compound	space group	case	theory	result	lab value
Zn2(NH2)F3	Pmn21, No. 31	-	HSE	atomic volume 11.8 Å3/atom	-
Ba3Sn2O7	I4/mmm, No. 139	-	r2SCAN+rVV10	calculated band-gap energy 2.70 eV	-
K4Be3O5	C2/c, No. 15	neutral beryllium vacancy (V_Be), Be-rich	r²SCAN	ΔEf 7.46 eV	-
RbKTa2Te2O12(0001)	P312, No. 149	-	r²SCAN	VBM depth below vacuum 5.56 eV	-
U4CN3(01-18)	R-3m, No. 166	slab: large	BEEF-vdW, on RPBE's structures	adsorption energy ΔE_H calculated with the BEEF-vdW functional -0.25 eV	-
MgGe(BO3)2	R-3, No. 148	neutral oxygen vacancy (V_O), O-rich	r²SCAN	ΔEf 6.00 eV	-
ThNbB4	Cmmm, No. 65	-	r²SCAN	density 8.63 g/cc; signed distance to the hull of all other phases (positive above) 33 meV atom⁻¹; energy of cohesion 6.85 eV/atom; N(EF) 0.26 per eV per atom	-
KLaCuH5	Ama2	-	the study of doping limits (r2SCAN, against HSE06's band edges)	CBM energy minus n-type Fermi-level pinning energy 0.49 eV	-
RaBiO2(BO3)	P-62c, No. 190	-	r²SCAN	magnetic moment per atom 0.00 μB per atom	-
calcite-type scandium orthoborate	-	-	r²SCAN	energy gain upon hole self-trapping 0.73 eV; self-trapped hole (STH) level above Ev 1.97 eV	-
permanganate of potash	Pnma, No. 62	-	r2SCAN+U+rVV10	formation energy -1.34 eV/atom	formation enthalpy -192.9 kcal/mol (291 K)
YSb3O6	R-3, No. 148	-	HSE	magnetic moment per atom 0.00 μB per atom	-